Calculated properties

crystal	symmetry	system	theory	remark	result
C$_{2}$H$_{6}$(ads) on Si$_{0.5}$Ge$_{0.5}$(100)-(2×1)-H, with two H per dimer, one on each atom	-	molecular adsorption, coverage 0.82 nm⁻²	ωB97M-V//r2SCAN+rVV10	not checked against measurements; one random arrangement of the alloy	E$_{ads}$ (negative for stable adsorption) -0.25 eV
YIrSi3	I4mm	r2SCAN structure	PBEsol + Boltzmann transport with a constant relaxation time	the same calculation in r2SCAN missed its lab check on Hall coefficients for a constant mean free path	ordinary R$_{H}$ at 295 K (H ∥ a, low-field limit, negative if electron-like) -0.016 ×10⁻¹⁰ m³/C; low-field ordinary Hall coefficient R$_{H}$ at 295 K for B ∥ c 2.36 ×10⁻¹⁰ m³/C; ordinary Hall coefficient R$_{0}$ in the weak-field limit at 295 K, averaged over directions (negative for electron-like carriers) 0.776 ×10⁻¹⁰ m³/C
five-coordinate site of α-AlF$_{3}$(01-12)	-	reaction Al* + 3 F* + pyridine(g) → Al vacancy + AlF3(py)(g) (py = pyridine) at a top Al atom (originally bonded to 5 F), 1.92 nm² surface cell	rev-vdW-DF2//r2SCAN+rVV10	not checked against measurements	overall reaction energy per atom removed 2.92 eV
polar orthorhombic (Pca21) Hf0.5Zr0.5O2 with Ga on 6.25% of the cation sites and Ta on 6.25% of the cation sites	-	stress-free, one quasi-random Hf14Zr14Ga2Ta2O64 cell, single domain, axis 1 the long one and 3 along the polarization as counted from fluorite	r2SCAN+rVV10	-	clamped-ion contribution to the piezoelectric constant e33 0.62 C/m2; internal-strain contribution to the piezoelectric constant e33 -2.29 C/m2; clamped-ion elastic modulus C33 446 GPa
gaseous FeH	-	name: iron monohydride	ωB97X-D3(BJ)	-	Fe–H interatomic distance 1.578 Å
a-InGaZnO$_{4}$ obtained at a quenching rate of 3 K ps⁻¹	-	O atom (bonded to 2 In and 1 Ga; 2.03 Å from the defect) at interstitial H (charge +1; as a hydroxyl; nearest metals Ga at 2.3 Å, Ga at 2.4 Å, In at 2.6 Å, Ga at 3.0 Å and Ga at 3.0 Å)	LAK on r2SCAN geometries	such values missed their lab check; a learned potential made the glass	¹⁷O NMR quadrupolar coupling parameter C_Q 4.14 MHz
elemental ruthenium (Ru)	P6$_{3}$/mmc	interstitial O at the coherent twin boundary on (10-12)	PBEsol on r2SCAN geometries	not checked against measurements; may be too low, as whole planes slid	segregation energy at the lowest-energy site in the fault (negative = bound) -1.269 eV
a-InGaZnO (In:Ga:Zn = 2:1:1)	-	O atom (bonded to 1 In, 1 Ga and 1 Zn; 3.12 Å from the defect) at an O vacancy (charge +2; the missing O was bonded to 1 In and 2 Ga; nearest metals In at 2.1 Å, Ga at 2.6 Å, Ga at 2.7 Å, Zn at 3.2 Å and In at 3.3 Å)	r²SCAN	not checked against measurements; a learned potential made the glass; without the cell's charged background, about 0.2 eV higher per unit of positive charge; with the core hole its sign may differ	initial-state contribution to the O 1s binding energy shift from the average over O atoms in the defect-free film -0.15 eV; O 1s BE shift (initial state only, same atom, defective minus pristine) -0.28 eV
S adatom on bcc W(110), one per surface cell	-	cell cross-section parallel to the surface: 114 Å²	LAK + Boltzmann transport	the same calculation in r2SCAN missed its lab check	diffuse scattering fraction 1 - p (0 for specular scattering) 0.172; (ρ$_{film}$ − ρ$_{0}$)·t/2 for a thick film with two identical surfaces, averaged over current directions 2.80 μΩ cm nm; resistivity increase due to surface scattering times film thickness, per surface, for thick films carrying current along [001] 3.33 μΩ cm nm; resistivity increase due to surface scattering times film thickness, per surface, for thick films carrying current along [1-10] 2.28 μΩ cm nm; σ$_{diff}$ per defect 16.3 Å²; defect-induced increase in the resistivity-thickness product, scaled to a defect density of 1 nm⁻² 2.67 μΩ cm nm
CFI⁻ formation through loss of neutral CF$_{2}$ in DEA to gaseous C$_{2}$F$_{3}$I	-	parent molecule: trifluoroiodoethylene	ωB97M-V//ωB97X-D3(BJ)	not checked against measurements	thermodynamic threshold energy at 0 K 2.11 eV
the gas-phase dissociative electron attachment e⁻ + MoCl5(NHMe2) → MoCl4(NHMe2)⁻ + Cl	-	-	r2SCAN-D4//ωB97X-D3(BJ)	not checked against measurements	thermodynamic threshold energy at 0 K -0.42 eV
amorphous In-Zn oxide (In:Zn = 1:1)	-	O atom (bonded to 2 In and 2 Zn at 2.04 to 2.25 Å), defect-free, quenched sample 2	r²SCAN	such values missed their lab check; a learned potential made the glass	¹⁷O NMR quadrupolar coupling parameter C_Q -2.81 MHz; η (EFG) 0.12
platinum monosilicide (PtSi)	Pnma	off-center H on Pt's site	PBEsol	the crystal distorts easily, so it may depend on the cell; may depend on the cell's size	point-defect relaxation volume from a 192-site supercell calculation -5.5 Å³; distance from the point-defect atom to the closest silicon atom 1.56 Å; distance of the H defect atom from the centre of its site 1.13 Å; net atomic charge of the H defect atom from Bader analysis -0.65 e
gas-phase ion-pair formation e⁻ + SiH(NEt2)2 → Si(NEt2)2⁺ + H⁻ + e⁻	-	-	ωB97M-V//ωB97X-D3(BJ)	not checked against measurements	thermodynamic threshold energy at 0 K 8.21 eV
the gas-phase dissociative electron attachment e⁻ + CuCp(N2) → Cu(N2) + Cp⁻	-	-	r2SCAN-D4//ωB97X-D3(BJ)	not checked against measurements; a ligand is only loosely held, with no true bond	thermodynamic threshold energy at 0 K 2.12 eV
aqueous deprotonation reaction [In(C$_{2}$H$_{6}$O$_{7}$P$_{2}$)(H$_{2}$O)$_{4}$]⁺ → [In(C$_{2}$H$_{6}$O$_{7}$P$_{2}$)(OH)(H$_{2}$O)$_{3}$] + H⁺	-	ligand, in any protonation state: 1-hydroxyethane-1,1-diphosphonate	r2SCAN-D4/SMD//B3LYP-D4 with no outer waters and a literature proton hydration energy	the same calculation in ωB97M-V/SMD missed its lab check; the method's mean absolute error on like measurements is 4.0 log units	ionisation constant pKa at 25 °C 1.9
N occupying the oxygen site in amorphous 3:1:2 In-Ga-Zn oxide	-	O site with O–In bonds of 2.07, 2.13 and 2.15 Å before defect formation, ε$_{F}$ at the CBM, μ = ½E(N$_{2}$) and ½E(O$_{2}$)	DD-PBE0	a learned potential made the glass; not checked against measurements, and a related check on crystals missed; one site in one model	ΔE$_{f}$ (charge -1) 4.66 eV
amorphous SiO$_{2}$ with a surface OH density of 4.1 nm⁻²	-	band of the O-H stretch of weakly hydrogen-bonded OH bonded to Si (one mode per cell) at the reacting site after the step O-H* + Si(nPr)Cl3 → O-Si(nPr)Cl2* + HCl, cell area 1.5 nm²	PBEsol	not checked against measurements; one small patch, and a learned potential made the glass; the product may have lower forms; rough, from few k-points	IR intensity per cell summed over both in-plane directions 1400 km/mol
wurtzite AlN with Sr on 4.17% of the cation sites and Si on 4.17% of the cation sites	-	stress-free, one quasi-random Al44Sr2Si2N48 cell, single domain	r²SCAN	the same calculation in r2SCAN+rVV10 missed its lab check	piezo coefficient d33 5.3 pm/V; piezo coefficient d31 -2.1 pm/V; piezo coefficient d15 -3.2 pm/V; effective thin-film piezoelectric constant d33,f, clamped in plane, along c 4.03 pm/V
monoclinic HfO2	P21/c	Ni on Hf's site, charge 0, spin 1, about C1 symmetry, nucleus: Hf with 7 O at 2.04 to 2.25 Å, 3.82 Å from the atom with the most spin	HSE06	hardly checked against measurements for such a metal; the ground state is unsure; the isotropic part lacks core polarization	hafnium-177 hyperfine interaction tensor eigenvalue closest to zero -7.50 MHz; hafnium-177 hyperfine interaction tensor eigenvalue with the middle absolute value -7.86 MHz; largest-magnitude principal value of the ¹⁷⁷Hf hyperfine tensor -8.64 MHz
a-Al$_{2}$O$_{3}$ (7.2 OH/nm²)	-	reaction [C2H3O2]* + WCl5 → Cl* + [C2H3O2]WCl4* at a full inhibitor layer of acetic acid (bound by AcOH + OH* → C2H3O2* + H2O; 5.4 per nm²), less one molecule per cell,, 1.11 nm² supercell	optB88-vdW//r2SCAN+rVV10	not checked against measurements; one patch of a glass that a learned potential made; the reference layer relaxed to a lower form; the slab has a lower form	ΔE$_{rxn}$ (separated reactants → adsorbed products) -0.53 eV
Co(0001) with 1.2×10¹⁴ cm⁻² Br adsorbed on the terrace	-	etch step *CoBr + *Br → CoBr2(g) (the Co is an adatom, and takes Br from the terrace), 0.84 nm² surface cell	transition-state theory on r2SCAN+rVV10	not checked against measurements; a higher saddle may lie on the way; the products lie above the transition state; the saddle may be that of another motion	log10 of the rate constant for crossing the barrier (in s⁻¹) at 25 °C 10.0; log10 of the rate constant for crossing the barrier (in s⁻¹) at 250 °C 11.3; log10 of the rate constant for crossing the barrier (in s⁻¹) at 600 °C 11.9
SiO$_{2}$/Si(001) (model 2)	-	Si dangling bond (backed by three Si, a model of the Pb1 centre) near the interface, 1.1 Å into the Si from interface 2, total charge +1, reaction: Si-H + H in a bond of the channel → bare Si + H2	HISS + transition-state theory with a kT/h prefactor	one path at one site in one model; an end point may not be fully relaxed; the same calculation in HSE06 missed its lab check	log10(k$_{f}$/s⁻¹) with zero-point energy correction at 125 °C 0.6; log10(k$_{f}$/s⁻¹) with zero-point energy correction at 400 °C 5.9; log10 k$_{r}$ (s⁻¹, ZPE-corrected, T = 125 °C) 7.6; log10 k$_{r}$ (s⁻¹, ZPE-corrected, T = 400 °C) 10.0
OH-terminated wz-CoO(0001), 5.7 bridge-bonded OH per nm², a model for cobalt's native oxide	-	reaction [C4H9S]* + MoCl5 → Cl* + [C4H9S]MoCl4 at a full inhibitor layer of butanethiol (bound by BuSH + OH* → C4H9S* + H2O; 5.7 per nm²), less one molecule per cell,, 1.40 nm² supercell	r2SCAN+rVV10	not checked against measurements; other bonds change too	overall reaction energy, separated reactants to separated products -0.13 eV
monoclinic zirconium oxide	-	As substituting for Zr (As$_\text{Zr}$), charge -2, spin 1/2, about C1 symmetry, nucleus: O with 2 Zr at 1.97 to 1.98 Å, 2.61 Å from the atom with the most spin	HSE06	this charge is never the stable one	oxygen-17 hyperfine interaction tensor eigenvalue closest to zero -27.5 MHz; principal component of A(¹⁷O) with the second-largest magnitude -27.7 MHz; ¹⁷O principal hyperfine coupling constant (largest in magnitude) -40.9 MHz; core-polarization contribution to the ¹⁷O isotropic hyperfine coupling constant 3.12 MHz
formation of adsorbed 1,5-cyclooctadiene and H* from cyclo[CH$_{2}$CH$_{2}$CH$_{2}$CHCH$_{2}$CH$_{2}$CHCH]* on Rh(111)	-	cod: 1,5-cyclooctadiene	rev-vdW-DF2	not checked against measurements	Δ$_{r}$E for separately adsorbed species -0.30 eV
the aqueous equilibrium [Cu(H2O)6]²⁺ + H2NSO3⁻ ⇌ [Cu(H2NSO3)(H2O)5]⁺ + H2O	-	ligand, in any protonation state: sulfamate	PBE0-D3(BJ)/SMD//B3LYP-D4 with 12 explicit outer waters	the same calculation in ωB97M-V/SMD missed its lab check; the method's mean absolute error on like measurements is 2.2 log units	log10 of the association constant at 25 °C 3.5
arsenic(III) selenide (As$_{2}$Se$_{3}$)	C2/m	interstitial B atom (B$_\text{i}$)	DD-RSH-CAM	a charge may not be stable; a lower state may be missing; this method missed its lab check	highest stable charge state 3 e; lowest stable charge state -3 e
an isolated pair of neutral He and La atoms	-	lowest electronic state found, relative to the separate atoms	scalar-relativistic ωB97M-V	not checked against measurements	interaction energy at a separation of 1.4 Å 7.038 eV; interaction energy at a separation of 1.5 Å 4.853 eV; interaction energy at a separation of 1.6 Å 3.312 eV; interaction energy at a separation of 1.8 Å 1.514 eV; interaction energy at a separation of 2 Å 0.705 eV; interaction energy at a separation of 2.2 Å 0.370 eV
single Fe atom on freestanding graphene with a H-terminated four-atom hole (one C and its three neighbours), one H on each of 6 rim atoms	-	-	RPBE on r2SCAN+rVV10 geometries	not checked against measurements	penetration barrier through the sheet from the landing site 0.93 eV
MoO$_{2}$Br$_{2}$* + H* → MoO$_{2}$Br* + HBr* on Si-terminated Mo$_{3}$Si(110)	-	-	r2SCAN+rVV10//rev-vdW-DF2	the same calculation in rev-vdW-DF2 missed its lab check; only an estimate, as no saddle converged	E$_{act}$ vs. separately adsorbed reactants 1.72 eV
reaction CH3N* → CH3* + N* on Si-terminated ZrSi2(021) (axes c < a < b)	-	-	RPBE//rev-vdW-DF2	-	barrier height from the adsorbed reactant to the transition state 1.97 eV